First-principles data

We ran r2SCAN on Pt4Pd3 (space group Immm) and found that its density of electronic states g(E) within roughly 0.2 eV on either side of the Fermi level is 1.836 states/eV per atom.
When the (001) face of AlAg6 (space group C2/m) (12.6 Å film) is calculated with vdW-DF2, the work function is 4.2 eV.